DFT results

Calculations on the (0001) surface of Sr2PtSn6 in P-3m1 (18.0 Å film) with DFT-r2SCAN (remark: doubtful: the cells may differ in a second way, such as a distortion that only some of them made, so their differences needn't come from the stated change) yield a surface energy of 0.63 J/m2.
With DFT-PBEsol, we obtain for the (010) surface of LuSeO3F in P21/m (10.3 Å film) a surface energy of 0.46 J/m2.
Calculations on the (100) surface of Y4ScSb5 in I4/m, No. 87 (19.1 Å film) with DFT-HSE06 (remark: doubtful: it includes the strain energy of another functional's geometry) yield a surface energy of 0.79 J/m2.
Calculations on the (11-20) surface of CoAg2Cu in R3m, No. 160 (6.8 Å film) with EAM (force field) yield a surface energy of 1.26 J/m2.
Calculations on the (100) surface of BaRhPtIn2 in P4/nmm, No. 129 (9.3 Å film) with DFT-r2SCAN yield a surface energy of 0.86 J/m2.
Calculations on the (001) surface of Ti5VGa6 in Immm (17.5 Å film) with PET-OMat-S (machine-learned potential) yield a surface energy of 1.32 J/m2.
With DFT-PBEsol, we obtain for the (010) surface of Pb3S2Se in C2/c (19.0 Å film) a surface energy of 0.45 J/m2.
Calculations on the (100) surface of Ta4WC5 in C2/m, No. 12 (13.5 Å film) with DFT-HSE06 (remark: doubtful: it includes the strain energy of another functional's geometry) yield a surface energy of 3.39 J/m2.
Calculations on the (001) surface of CV2 in Pbcn, No. 60 (7.5 Å film) with DFT-PBEsol yield a surface energy of 3.58 J/m2.
Calculations on the (001) surface of Mg2CuAs2O8 in P-1, No. 2 (18.6 Å film) with optB88-vdW (remark: doubtful: it includes the strain energy of another functional's geometry) yield a surface energy of 0.68 J/m2.
With CHGNet 0.3.0 (machine-learned potential), we obtain for the (001) surface of HgCd2 in I4/mmm, No. 139 (17.3 Å film) a surface energy of 0.16 J/m2.
Calculations on the (100) surface of SrIn5 in Cmmm, No. 65 (4.7 Å film) with HISS (remark: doubtful: it includes the strain energy of another functional's geometry) yield a surface energy of 0.55 J/m2.
With SevenNet-l3i5 (machine-learned potential), we obtain for the (101) surface of BaAl2Ge2 in I4/mmm, No. 139 (8.1 Å film) a surface energy of 0.48 J/m2.
With DFT-PBEsol, we obtain for the (001) surface of Y2Al in Pnma (9.4 Å film) a surface energy of 1.36 J/m2.
With DFT-PBEsol, we obtain for the (100) surface of CsAuH3 in I4/mmm, No. 139 (9.3 Å film) a surface energy of 0.16 J/m2.
With r2SCAN+SOC, we obtain for the (001) surface of Ba3Pd3Cu in C2/m, No. 12 (14.9 Å film) (remark: doubtful: it includes the strain energy of another functional's geometry) a surface energy of 0.60 J/m2.
Calculations on the (11-20) surface of SrMnF6 in R-3m, No. 166 (3.6 Å film) with DFT-r2SCAN yield a surface energy of 0.30 J/m2.
With DFT-PBEsol, we obtain for the (100) surface of Au3Cu in Pmmn, No. 59 (11.6 Å film) a surface energy of 1.05 J/m2.
Calculations on the (001) surface of BaIrIn2 in Cmcm, No. 63 (16.1 Å film) with DFT-PBEsol yield a surface energy of 0.89 J/m2.
Calculations on the (100) surface of Rb2VCl3F in Immm, No. 71 (6.3 Å film) with AM05 (remark: not the ground state; doubtful: it includes the strain energy of another functional's geometry) yield a surface energy of 0.34 J/m2.
Calculations on the (11-20) surface of BaSrNCl in R3m (3.9 Å film) with optB88-vdW (remark: doubtful: it includes the strain energy of another functional's geometry) yield a surface energy of 0.55 J/m2.
Calculations on the (10-10) surface of heazlewoodite-type Ni3Se2 (6.9 Å film) with DFT-r2SCAN yield a surface energy of 0.93 J/m2.
Calculations on the (001) surface of CsAgCl2 in Cmcm (8.3 Å film) with DFT-PBEsol yield a surface energy of 0.15 J/m2.
Calculations on the (11-20) surface of Au2AgZn in R-3m, No. 166 (7.2 Å film) with DFT-PBEsol yield a surface energy of 1.18 J/m2.